Simulation summary

HgZr(AsO4)2 (space group C2/m) by DFT-r2SCAN → Hg-site Vzz -57.0 ×10²¹ V/m², quadrupole asymmetry parameter for mercury 0.08, Hg quadrupolar coupling constant CQ (absolute value) 534 MHz, maximum mercury nuclear quadrupole resonance (NQR) frequency 267 MHz
TiPd5Au2 (space group I4/mmm) by DFT-r2SCAN → Au quadrupolar coupling constant CQ (absolute value) 47.2 MHz, maximum gold nuclear quadrupole resonance (NQR) frequency 23.6 MHz
Rb3CoF6 (space group P-1) by r²SCAN+U → volume 18.2 Å^3/atom
Ag2U3S8 (space group C2/m) by r²SCAN+rVV10 → energy separation between the spin-up and spin-down valence band maxima 0.41 eV, energy separation between the spin-up and spin-down conduction band minima 0.22 eV